Simulation summary

Within r2SCAN ΔSCF on HSE06 geometries, an Al atom (bonded to 3 O at 1.75 to 1.77 Å and 1 N at 1.88 Å; bonded to the added N; 1.8 Å into the amorphous Al2O3 from the interface) at an O vacancy with 2 N in place of 2 O beside it (charge +3; spin moment 1 μB; 0.5 Å into the amorphous Al2O3 from the interface) in a stack of a-Al2O3/a-InGaZnO4 stack (remark: atoms' shifts narrowly missed their lab check; one small model of the interface; the mean of any spin-split line; includes a wider rearrangement of the stack; an unsure alignment; atoms move off their sites; the frozen core made Al's shifts 12% off in test molecules) is found to have an Al 2p core-level shift relative to the same atom in the defect-free structure of 0.55 eV.
Within HSE06 ΔSCF, an Al atom (bonded to 4 O at 1.79 to 1.94 Å and 1 Al at 2.46 Å; 1.5 Å from the defect's centre; 2.4 Å into the amorphous Al2O3 from the interface at the Ga face (0001) of Al0.25Ga0.75N) at an O vacancy (charge 0; 2.7 Å into the amorphous Al2O3 from the interface at the Ga face (0001) of Al0.25Ga0.75N) in a stack of Al0.25Ga0.75N(0001) with an overlayer of Al2O3 (remark: atoms' shifts narrowly missed their lab check; one small model of the interface; the glass has partly ordered; atoms move off their sites; the frozen core made Al's shifts 12% off in test molecules) is found to have an Al 2p core-level shift relative to the same atom in the defect-free structure of -0.73 eV.